Computed values

Compound	Symmetry	Case	Method	Remark	Result	experimental value
Cs2SnCl4I2	I4/mmm, #139	-	PBEsol+D3(BJ)	-	heat of formation -1.60 eV per atom	-
C18H12N2Se2	P-1	-	rVV10	-	DOS within ~0.4 eV of E_F 0.070 states/eV per atom	-
BaPbTa2O6	P4/mmm, #123	(001) biaxial strain, ε_∥ = +2%, ε_⊥ = 0	r2SCAN meta-GGA	-	average nearest-neighbor distance 2.229 angstrom; d_min(Ta–first shell) 2.032 angstrom; largest Ta–ligand distance in the first coordination shell 2.077 angstrom	-
BaAg2GeSSe3	P1	-	LAK	-	calculated VBM–CBM gap 0.97 eV	-
PdSiTe	Pca2_1, #29	(100) plane strained biaxially by +2%	r2SCAN meta-GGA	-	ΔE vs. the undeformed cell 9.866 meV/atom; mean in-plane stress σ_∥ (positive = tensile) 3.631 GPa	-
ordered Mg0.5Zn0.5PbS2	I-4, #82	-	HSE06 hybrid DFT	doubtful: the cell's symmetry or starting geometry may have kept it from a lower structure	calculated VBM–CBM gap 1.68 eV	-
MnAu2Sn	Fm-3m, #225	under uniaxial strain of +1.5% in the [111] direction, other dimensions fixed	MACE-MPA-0 (machine-learned potential)	-	ΔE vs. the undeformed cell 1.309 meV/atom; stress along the uniaxial loading direction (positive for tension) 1.429 GPa	-
corundum-type Ga2O3	-	-	QSGW	-	calculated direct band gap 6.247 eV	smallest direct gap = 5.32 eV (corundum)
Pt3Cu2Al	Cmmm	-	DFT (PBEsol)	-	bulk modulus B_0 220 GPa	-
MgMo5Te8	F-43m, #216	-	DFT (PBEsol)	-	Voigt–Reuss–Hill shear modulus 14.16 GPa; VRH-averaged elastic modulus E 40.32 GPa; elastic constant C11 108.8 GPa; elastic constant C12 78.33 GPa; elastic constant C44 13.48 GPa; VRH Poisson's ratio 0.424	-
PbFCl-type BaFCl	-	-	PBEsol+D3	without LO-TO splitting	ω_max(Γ) 287 cm^-1	-
UReB3	P6_3/mmc, #194	+1.6% [11-20] uniaxial strain	r2SCAN meta-GGA	without LO-TO splitting	ω_max(Γ) 942 cm^-1	-